Q: What does HSE06 give for a two-dimensional (2D) nanosheet of 1T-CrTe2 (P-3m1, No. 164) (1 layer)?
A: The computed energy gap is 0.00 eV.

Q: What does HSE06 give for the (11-20) surface of Ta2WMoP4 (P-6m2) (4.9 Å film)?
A: The computed energy gap is 0.00 eV.

Task: estimate the HSE06 result for the (110) face of Co4PdNi (Amm2, No. 38) (6.4 Å film).
Answer: computed energy gap 0.00 eV

Q: What does HSE06 give for the (110) face of TaRh5Ga4 (P4/mmm, No. 123) (8.3 Å film)?
A: The computed energy gap is 0.00 eV.

Q: What does HISS give for a two-dimensional (2D) nanosheet of TaPt2S2Se4 (Cm, No. 8) (2 layers)?
A: The computed energy gap is 0.00 eV.

Task: estimate the HSE06 result for a slab model of the (10-10) surface of Li3YAs2 (about 11 Å thick (on the ordered crystal's own axes)).
Answer: computed energy gap 0.67 eV

Q: What does HSE06 give for the (010) face of CsRb2LaF6 (C2/m, No. 12) (7.0 Å film)?
A: The computed energy gap is 6.83 eV.

Q: What does r2SCAN give for the (010) face of Ge3Se2Te (P21/m, No. 11) (8.1 Å film)?
A: The computed energy gap is 0.62 eV.

Task: estimate the HSE06 result for Cd4SSe3 (Amm2).
Answer: computed energy gap 1.57 eV

Task: estimate the GAM result for B1 CaPo.
Answer: computed energy gap 1.32 eV

Task: estimate the HSE06 result for the (110) face of ZrTe2 (C2/m, No. 12) (10.7 Å film).
Answer: computed energy gap 0.00 eV

Q: What does EV93 give for the (010) face of MgTi4N5 (Immm, No. 71) (4.2 Å film)?
A: The computed energy gap is 0.00 eV.

Task: estimate the HISS result for Bi2PoSe2 (R3m).
Answer: computed energy gap 0.72 eV

Q: What does r2SCAN give for SnGe4Si (Cm, No. 8)?
A: The computed energy gap is 0.36 eV.

Task: estimate the HSE06 result for Ta3WN4 (C2, No. 5).
Answer: computed energy gap 0.00 eV

Task: estimate the LDA result for Zr2AlSi2 (Immm).
Answer: computed energy gap 0.00 eV